Simulation summary

| Formula | Functional | Result |
|---|---|---|
| O/Al(111) system at an applied strain of +0.8% | r2SCAN (VASP) | Ead of O at 1/4 ML coverage -4.46 eV; energy of adsorption of additional oxygen from 1/4 up to 1/2 monolayer coverage -5.02 eV; E_ads(O) from 1/2 to 1 ML -5.39 eV; work function change at 1/4 ML 0.24 eV; perpendicular O vibrational frequency at 1/4 ML 399 1/cm |
| Sn-for-Si substitution at plane 3, site 1 (4-fold coordinated by Si) in a-Ni0.50Si0.50-on-Si contact sample 3 | a tunnelling model on HSE06 (VASP, unrelaxed) | log₁₀ of the contact resistance-area product in Ω·cm² -8.39 |
| Sn impurity occupying Si site 3 in the amorphous Ti0.50Si0.50 contact film on Si (sample 14, neighbouring atoms: 7 Ti and 3 Si) | PET-MAD (a learned potential, unrelaxed) | impurity segregation energy from the bulk 0.797 eV |
| pathway for GeH2 insertion into the H3Si-NH2 bond | OrbMol (a learned potential, on PBE0 structures) | binding energy of the pre-reaction complex 81.95 kJ/mol; activation barrier for insertion -1.37 kJ/mol; reaction energy ΔE -116.82 kJ/mol |